Simulation summary

Rb2NaMoF6 (Fm-3m) (gap: HSE06, wavelength: 589, thickness: 500) was studied in r²SCAN with independent particles and HSE06's gap, where absorption reaches 1 per μm (remark: by direct transitions alone, 0.11 eV above the indirect gap), where its photon energy at α = 1 × 10⁴ cm⁻¹ equals 4.62 eV.